Compound  Symmetry  System  Theory  Remark  Result
TiRu  Pm-3m, no. 221  Sc diffusion via vacancies, Sc substituting for Ru together with an Ru vacancy as the initial state, whose lowest-energy solute-vacancy complex places Sc on an Ti site  optB86b-vdW on r2SCAN geometries  not checked against measurements; a structure wasn't relaxed in its final electronic state; an upper bound; activation energies built on it missed their lab check  3D migration barrier 4.25 eV; E_saddle,max (solute hops) − E_min (solute–vacancy pair) 2.71 eV
Ni2Si  Pnma, no. 62  Mo diffusion via vacancies, Ni sublattice, paired with V_Ni, lattice parameters b < a < c  r²SCAN  not checked against measurements; activation energies built on it missed their lab check  diffusion barrier along [010] 1.86 eV; upper bound on the 3D migration barrier 2.39 eV; E_saddle,max (solute hops) − E_min (solute–vacancy pair) 1.58 eV
AlSc  Pm-3m, no. 221  Ta diffusion via vacancies, on the Al sublattice, in a pair with one Al vacancy  RPBE on r2SCAN geometries  not checked against measurements; the whole cell distorts, so it may depend on the cell's size; an upper bound; activation energies built on it missed their lab check  3D migration barrier 2.55 eV; E_saddle,max (solute hops) − E_min (solute–vacancy pair) 2.10 eV
HfC  Fm-3m, no. 225  vacancy-mediated Hf self-diffusion, matrix self-diffusion  optB86b-vdW on r2SCAN geometries  not checked against measurements; a lower path may be missing; activation energies built on it missed their lab check  3D migration barrier 4.77 eV
AlTa2C  P63/mmc, no. 194  diffusion of interstitial Nb  r²SCAN  not checked against measurements  migration barrier within the (001) plane 1.43 eV; upper bound on the 3D migration barrier 7.10 eV; dissolution energy of Nb at the rate-limiting saddle point (reference: bulk niobium) 4.14 eV
RuSi  Pm-3m  W migration by the vacancy mechanism, on Ru's site, paired with a vacancy of Ru  RPBE on r2SCAN geometries  not checked against measurements; activation energies built on it missed their lab check  3D migration barrier 3.31 eV; E_saddle,max (solute hops) − E_min (solute–vacancy pair) 3.31 eV
IrSi  Pnma, no. 62  Ta diffusion via vacancies, Ir sublattice, paired with V_Ir, lattice parameters b < a < c  optB86b-vdW on r2SCAN geometries  not checked against measurements; an upper bound; activation energies built on it missed their lab check  diffusion barrier along [010] 3.09 eV; upper-bound migration barrier for diffusion in the (100) plane 3.46 eV; upper bound on the 3D migration barrier 3.56 eV; E_saddle,max (solute hops) − E_min (solute–vacancy pair) 3.09 eV
RhSi  Pnma  K migration by the vacancy mechanism, on Si's site, paired with a vacancy of Si, axes b < a < c  RPBE on r2SCAN geometries  not checked against measurements; activation energies built on it missed their lab check  diffusion barrier along [010] 2.00 eV; upper bound on the 3D migration barrier 2.68 eV; E_saddle,max (solute hops) − E_min (solute–vacancy pair) 2.00 eV
diffusion of the pair of substitutional Ta and a vacancy on Ni sites along the Σ5 (310)[001] symmetric tilt grain boundary in CsCl-type NiAl  -  -  RPBE  not checked against measurements; a lower path may exist  diffusion barrier along [001] 1.90 eV; diffusion barrier along [1-30] 4.41 eV; migration barrier along the easiest direction, referenced to bulk -0.46 eV; migration barrier in the easiest direction minus the bulk's, plus the segregation energy -2.31 eV
Cu  Fm-3m, no. 225  Sb diffusion via vacancies, on the Cu sublattice, in a pair with one Cu vacancy  PBEsol on r2SCAN geometries  not checked against measurements  3D migration barrier 0.90 eV; E_saddle,max (solute hops) − E_min (solute–vacancy pair) 0.50 eV; E_b(solute–vacancy), with E_b > 0 for attraction 0.46 eV
diffusion of the Al self-interstitial along the coincidence interface of RuAl(110) with N-terminated TiN(111)  -  near-coincidence 13:21 cell, rotated through 11.3°, TiN layer under 1.7% and -1.2% in-plane strain  GGA-PBEsol  the same calculation in r2SCAN missed its lab check; an idealized interface  diffusion barrier along [001] 1.77 eV; diffusion barrier along [1-10] 1.77 eV
Al3Ni2  P-3m1, no. 164  Li diffusion via vacancies, on the Al sublattice, in a pair with one Al vacancy  RPBE on r2SCAN geometries  not checked against measurements; an upper bound; activation energies built on it missed their lab check  migration barrier within the (001) plane 0.79 eV; upper bound on the 3D migration barrier 1.05 eV; E_saddle,max (solute hops) − E_min (solute–vacancy pair) 0.22 eV
wurtzite BeO  -  diffusion of interstitial N, path: the lowest for long-range travel, charge -1  GGA-PBEsol  not checked against measurements  E_mig 1.61 eV; volume of migration, defined as +∂E_m/∂p 0.1 Å^3; slope of migration energy vs. tensile biaxial strain in the (001) plane -114 meV/%; lower limit over orientations of the slope of hopping barrier versus tensile strain, uniaxial loading along [100] -102 meV/%; (∂E_m/∂ε)_max over orientations, uniaxial stress along [100], tension positive 78 meV/%
Ta4N5  I4/m  Os migration by the interstitial mechanism  RPBE on r2SCAN geometries  not checked against measurements  diffusion barrier along [001] 3.61 eV; upper bound on the 3D migration barrier 3.94 eV; dissolution energy of Os at the rate-limiting saddle point (reference: bulk osmium) 8.57 eV
tetragonal GeO2  -  diffusion of Ge-site Nb via Ge vacancies, path: the lowest for long-range travel along one line, charge -3  HSE  not checked against measurements  E_mig 4.25 eV
Zr  P63/mmc, no. 194  Nb diffusion via vacancies, on the Zr sublattice, in a pair with one Zr vacancy  PBEsol on r2SCAN geometries  not checked against measurements  migration barrier within the (001) plane 0.60 eV; upper bound on the 3D migration barrier 0.76 eV; E_saddle,max (solute hops) − E_min (solute–vacancy pair) 0.60 eV; E_b(solute–vacancy), with E_b > 0 for attraction 0.07 eV
WN  Pm-3m, no. 221  diffusion of interstitial Fe  r²SCAN  not checked against measurements; a lower path may be missing  3D migration barrier 6.93 eV; dissolution energy of Fe at the rate-limiting saddle point (reference: bulk iron) 7.54 eV
diffusion of the pair of substitutional O and a vacancy on N sites along the Σ5 (210)[001] symmetric tilt grain boundary in rock-salt TiN  -  -  RPBE  not checked against measurements  diffusion barrier along [001] 2.33 eV; diffusion barrier along [1-20] 2.88 eV; migration barrier along the easiest direction, referenced to bulk -0.68 eV; migration barrier in the easiest direction minus the bulk's, plus the segregation energy -0.98 eV
in-plane diffusion of the H interstitial within the (101) twin boundary in C54 TiSi2  -  a shortest, c longest  RPBE  not checked against measurements  diffusion barrier along [010] 0.43 eV; diffusion barrier along [-101] 0.42 eV; migration barrier along the easiest direction, referenced to bulk 0.04 eV; migration barrier in the easiest direction minus the bulk's, plus the segregation energy 0.10 eV
diffusion of the interstitial H along the coincidence interface of C54 TiSi2(001) with N-terminated wurtzite AlN(000-1)  -  0.1° twist, 4:9 matching of 2D unit cells, 2.5% and 1.9% strain on the AlN side, axes a, b, c in order of increasing length  GGA-PBEsol  the same calculation in r2SCAN missed its lab check; an idealized interface; some host atoms leave their sites in the lowest form  diffusion barrier along [110] 1.00 eV; activation energy for in-plane migration normal to [110] 1.05 eV; migration barrier along the easiest direction, referenced to bulk 0.56 eV; migration barrier in the easiest direction minus the bulk's, plus the segregation energy -0.21 eV
TaN  P-6m2, no. 187  Hf diffusion via vacancies, on the Ta sublattice, in a pair with one Ta vacancy  RPBE on r2SCAN geometries  not checked against measurements; activation energies built on it missed their lab check  migration barrier within the (001) plane 3.67 eV; upper bound on the 3D migration barrier 3.84 eV; E_saddle,max (solute hops) − E_min (solute–vacancy pair) 2.92 eV
CoSi2  Fm-3m, no. 225  Bi diffusion via vacancies, on the Si sublattice, in a pair with one Si vacancy  r²SCAN  not checked against measurements; activation energies built on it missed their lab check  3D migration barrier 1.97 eV; E_saddle,max (solute hops) − E_min (solute–vacancy pair) 1.97 eV
AlTi2C  P63/mmc, no. 194  Ni diffusion via vacancies, on the Al sublattice, in a pair with one Al vacancy  RPBE on r2SCAN geometries  not checked against measurements; a lower path may be missing; activation energies built on it missed their lab check  migration barrier within the (001) plane 0.84 eV; E_saddle,max (solute hops) − E_min (solute–vacancy pair) 0.24 eV
TiC  Fm-3m  Re migration by the interstitial mechanism  RPBE on r2SCAN geometries  not checked against measurements  3D migration barrier 1.06 eV; dissolution energy of Re at the rate-limiting saddle point (reference: bulk rhenium) 9.64 eV; energy cost of the true interstitial over the most stable form, where it replaces a host atom on its site 0.36 eV; E_m for the direct interstitial mechanism, solute never residing on a host site 1.37 eV
ZrC  Fm-3m, no. 225  Mg diffusion via vacancies, on the Zr sublattice, in a pair with one Zr vacancy  r²SCAN  not checked against measurements; a lower path may be missing; activation energies built on it missed their lab check  3D migration barrier 5.53 eV; E_saddle,max (solute hops) − E_min (solute–vacancy pair) 3.42 eV
Nb2N  P-31m  La migration by the vacancy mechanism, on Nb's site, paired with a vacancy of Nb  optB86b-vdW on r2SCAN geometries  not checked against measurements; activation energies built on it missed their lab check  migration barrier within the (001) plane 3.89 eV; upper bound on the 3D migration barrier 4.13 eV; E_saddle,max (solute hops) − E_min (solute–vacancy pair) 3.89 eV
Ti3SiC2  P63/mmc  Ta migration by the vacancy mechanism, starting from Ta on Si's site and a vacancy of Si, whose lowest pair has Ta moved to Ti's site  optB86b-vdW on r2SCAN geometries  not checked against measurements; activation energies built on it missed their lab check  migration barrier within the (001) plane 1.05 eV; E_saddle,max (solute hops) − E_min (solute–vacancy pair) 1.05 eV
MoP  P-6m2, no. 187  Zn diffusion via vacancies, on the P sublattice, in a pair with one P vacancy  PBEsol on r2SCAN geometries  not checked against measurements; activation energies built on it missed their lab check  migration barrier within the (001) plane 1.93 eV; upper bound on the 3D migration barrier 4.75 eV; E_saddle,max (solute hops) − E_min (solute–vacancy pair) 1.37 eV
diffusion of the interstitial C along the (114)[1-10] symmetric tilt grain boundary in C11b WSi2  -  -  GGA-PBEsol  not checked against measurements  diffusion barrier along [1-10] 1.60 eV; diffusion barrier along [22-1] 1.60 eV; migration barrier along the easiest direction, referenced to bulk 0.68 eV; migration barrier in the easiest direction minus the bulk's, plus the segregation energy -2.04 eV
diffusion of the interstitial O along the coincidence interface of C54 TiSi2(001) with Ti-terminated TiN(111)  -  4.2° twist, 7:19 matching of 2D unit cells, -3.1% and -3.6% strain on the TiN side, axes a, b, c in order of increasing length  r²SCAN  this method missed its lab check; an idealized interface; the host has moments that may be an artifact; not relaxed in its magnetic state; the interface was relaxed in a higher electronic state  diffusion barrier along [110] 1.83 eV; activation energy for in-plane migration normal to [110] 1.83 eV; migration barrier along the easiest direction, referenced to bulk 1.37 eV; migration barrier in the easiest direction minus the bulk's, plus the segregation energy -1.40 eV
AlV2C  P63/mmc, no. 194  diffusion of interstitial Ni  PBEsol on r2SCAN geometries  not checked against measurements  migration barrier within the (001) plane 0.72 eV; upper bound on the 3D migration barrier 6.18 eV; dissolution energy of Ni at the rate-limiting saddle point (reference: bulk nickel) 2.16 eV
Ta2C  P-3m1, no. 164  Ga diffusion via vacancies, on the Ta sublattice, in a pair with one Ta vacancy  optB86b-vdW on r2SCAN geometries  not checked against measurements; activation energies built on it missed their lab check  migration barrier within the (001) plane 3.47 eV; upper bound on the 3D migration barrier 5.32 eV; E_saddle,max (solute hops) − E_min (solute–vacancy pair) 3.47 eV